Within r²SCAN, an In atom (neighbours O at 2.15, 2.15, 2.19, 2.19, 2.23 and 2.24 Å; nearest metal Ga at 2.96 Å; 4.83 Å from the defect) at an O vacancy (charge +1; the missing O was bonded to 1 In, 1 Ga and 1 Zn; nearest metals Ga at 1.7 Å, Zn at 2.1 Å, In at 2.2 Å, Zn at 2.8 Å and Zn at 3.0 Å) in amorphous InGaZnO4 (remark: a learned potential made the glass; this form is never the stable one in HSE06) is found to have an integrated s spin density within the atom's PAW sphere of 0.001 electrons, a p-orbital spin population in the atom's PAW sphere of 0.001 electrons and a nd↑ − nd↓ in the atom's PAW sphere of 0.001 electrons.